Computed values

| Crystal | Space group | Case | Method | Remark | Result |
|---|---|---|---|---|---|
| titanium diboride | P6/mmm | AlB2-type structure, in tension along [2-1-10], other stresses relaxed | r2SCAN meta-GGA | - | transverse strain ε_⊥ orthogonal to [0001] and the load under an applied tensile strain of 15% -0.6 %; transverse strain ε_⊥ orthogonal to [0001] and the load under an applied tensile strain of 17.5% -0.8 % |
| o-hafnium(IV) oxide | Pca21 | complex formed by a Mg-for-Hf substitution and a N-for-O substitution (Mg_Hf–N_O), charge +2, spin 1/2, on the O site with 3 Hf at a mean 2.10 Å, about C1 symmetry, nucleus: Hf with 6 O at 2.05 to 2.22 Å and 1 N at 2.31 Å, 2.31 Å from the atom with the most spin | r2SCAN on HSE06 geometries | the electron may be partly the host's own; the isotropic part lacks core polarization | Hf-177 isotropic HFCC -9.99 MHz; ¹⁷⁷Hf dipolar HFC A_dip (A∥ = A_iso + 2A_dip) 1.03 MHz |
| gaseous NbCl5(C2H4)⁻ | - | doublet, anion of: pentachloro(ethylene)niobium | ωB97X-D3(BJ) | - | shortest Nb–Cl bond length (central atom to ligand) 2.323 Å; longest Nb–Cl distance from the central atom to a ligand 2.414 Å; Nb–C distance (center to ligand) 2.775 Å; smallest C2H4-Nb-Cl angle 79 degrees; largest C2H4-Nb-Cl angle 180 degrees; smallest ∠(Cl–Nb–Cl) 90 ° |
| monolayer SnTe in the SnS structure | - | at +2% biaxial strain, in a form that is relaxed from a start with the two planes slid opposite ways, and the metals close together between the chalcogens, on the polar form's lattice | DFT-LDA | not checked against measurements; the gap closes, so it's sensitive to the k-mesh | energy relative to the polar phase 265.18 meV per 4-atom cell |
| H elimination from Mo((CH3)3CN)2(N(CH3)2)2* to Mo((CH3)3CN)2(CH3NCH2)(N(CH3)2)* + H* on the Mo(110) slab precovered by 9.1 CO species per nm² | - | 1.75 nm² cell | harmonic transition-state theory on rev-vdW-DF2 | this method missed its lab check on clean surfaces' barriers; may be too fast, as any rise to the separated fragments isn't counted | log10 of the forward rate constant in s⁻¹ at 200 °C 9.3; log10 of the forward rate constant in s⁻¹ at 300 °C 10.1; log10 of the forward rate constant in s⁻¹ at 400 °C 10.6 |
| wurtzite AlN | P63mc | Ca on Al's site next to Zr on Al's site, charge -1, spin 1/2, about Cs symmetry, nucleus: Al with 4 N at 1.84 to 1.90 Å, 3.21 Å from the atom with the most spin, mean of 2 alike | PBEsol on HSE06 geometries | the sign means little, as η is near 1 | ²⁷Al nuclear quadrupole coupling constant (NQCC) 2.14 MHz |
| Al3Os2 | I4/mmm | random distribution of Os on the Al sublattice, 6.0 per 100 lattice sites, or 10% of the Al sites, begun with parallel moments | LDA on PBEsol geometries | - | highest absolute value of the atom-resolved magnetic moments m_i 1.01 μB |
| single Hf adatom at a type-A step edge (square microfacet) of Pt(111) | - | - | RPBE | the same calculation in r2SCAN+rVV10 missed its lab check on metal adatoms; the adatom is metastable, as it's lower once it enters or rearranges the surface | adsorption energy at the base of the step, with respect to an isolated atom (negative means binding) -8.713 eV |
| S_Te defect in a free-standing 2H-WTe2 monolayer | - | - | r2SCAN+rVV10 | not checked against measurements | E_f(q=0) relative to α-S and solid Te -1.14 eV |
| zircon-type hafnium(IV) silicate | - | complex formed by an Al-for-Si substitution and the H interstitial (Al_Si–H_i), charge +1, spin 1/2, about C1 symmetry, nucleus: Hf with 8 O at 2.05 to 2.31 Å, 2.2 Å from the atom with the most spin | HSE06 hybrid DFT | - | net unpaired spin inside the atomic Voronoi polyhedron -0.009 electrons; site-projected net spin of p character (PAW sphere) -0.001 electrons; d contribution to the site's PAW-sphere spin magnetisation -0.009 electrons |
| a-Ga-Zn-O (cation ratio Ga:Zn = 5:1) | - | O atom (bonded to 3 Ga at 1.85 to 1.93 Å), defect-free, quenched sample 7 | r2SCAN meta-GGA | such values missed their lab check; a learned potential made the glass | ¹⁷O quadrupolar coupling constant C_Q 5.00 MHz; electric-field-gradient (EFG) asymmetry η 0.36 |
| magnesium monoxide | - | Ti-for-Mg substitution (Ti_Mg), charge +2 | PBEsol (partly with r2SCAN force constants) + T-matrix | not checked against measurements; the defect's scattering is probably a little low; a charged defect's resonance can depend on the cell's size | lowest frequency of resonant phonon scattering, identified from phase shifts, sharp or broad 10 THz |
| luzonite-type AlGa3As4 | - | Pt interstitial (Pt_i), an ordered alloy, with the pure elements as reservoirs | r2SCAN with HSE06 band edges | a lower state may be missing; not checked against measurements | formation energy with the Fermi level at midgap 1.69 eV; q minimizing the formation energy E_f(q) at E_F = E_g/2 above the VBM 0.00 e |
| subsurface interstitial B under the stepped Ru(10-15) surface | - | 1.0 B atoms/nm², most stable site up to 2.15 Å deep | rev-vdW-DF2 | - | height of the boron atom over the uppermost atoms of the pristine surface -2.18 Å; shortest d(B–Ru) 1.97 Å; atoms-in-molecules (AIM) charge of boron 0.15 e |
| the aqueous cleavage of the Si-Sn bond of SiH2(OH)-SnH3 (a cluster model of SiGeSn) by HF2⁻ | - | 3 further explicit waters, etchant at 1 mol/L, associative path | DLPNO-CCSD(T)/CBS//B3LYP-D4 plus ωB97M-V/SMD solvation | this method missed its lab check | Gibbs free energy of association of the separated reactants into the reactant complex at 25 °C 24.1 kJ mol⁻¹; G_rel of the 1st intermediate (adduct, T = 25 °C, referenced to separated reactants) 34.8 kJ mol⁻¹; Gibbs free energy of the second intermediate (bond cleaved, new group on the central atom) relative to the separated reactants at 25 °C -6.5 kJ mol⁻¹; ΔG‡ of TS3 for Si–F formation with H transfer at 25 °C, measured from the separated reactants 18.9 kJ mol⁻¹; Gibbs energy at 25 °C of the third reaction intermediate (bond broken, new group bonded to the center) minus that of the separated reactants -0.8 kJ mol⁻¹; ΔG_INT4 relative to infinitely separated reactants (bond cleaved, new group on the centre), 25 °C -18.8 kJ mol⁻¹ |
| AlH(CH3) adsorbed on an Al/Sc-terminated Al3Sc(111) slab already carrying 2.5 Me-amd per nm² | - | 2.03 nm² cell, Me-amd: N,N'-dimethylacetamidinate | rev-vdW-DF2 | this method missed its lab check on clean surfaces; an adsorbed state may be short-lived; the clean surface's cell may differ in width | ΔΔE_ads vs. clean surface (positive = weaker binding) 0.15 eV |